A substitutional oxygen impurity in Ge (charge -2, O relaxed off the site, like an interstitial beside a vacancy, no free-carrier scattering, 1e20 defects/cm³) was studied in PBEsol (partly with r2SCAN force constants) + T-matrix and Boltzmann transport (remark: the same calculation in r2SCAN missed its lab check on dopants that give free carriers; rough, as its electronic state depends on the k-points; the host's gap nearly or wholly closes in this functional; rough, as it relaxed to another structure than r2SCAN's; that move may be an artifact of one k-point; rough, as its distortion may be an artifact of one k-point), where its lattice thermal conductivity at 200 K equals 22.3 W/(m K), its lattice thermal conductivity at 400 K equals 14.5 W/(m K) and its lattice thermal conductivity at 600 K equals 10.8 W/(m K). The magnesium interstitial in alpha-Al2O3 (charge +2, no free-carrier scattering, 1e20 defects/cm³, averaged over directions) was studied in r2SCAN + T-matrix and Boltzmann transport (remark: this method missed its lab check on dopants that give free carriers; the defect's scattering is probably a little low), where its lattice thermal conductivity at 200 K equals 56.9 W/(m K), its lattice thermal conductivity at 400 K equals 23.3 W/(m K) and its lattice thermal conductivity at 600 K equals 15.6 W/(m K).